BaPd2Ga (P63/mmc), (10-10) surface, 11.4 Å film | r2SCAN meta-GGA | workfunction: 3.08 eV
hexagonal Ni₂TeY₂(112̄0) surface (No. 187), d_slab = 4.0 Å | HSE03 | workfunction: 3.77 eV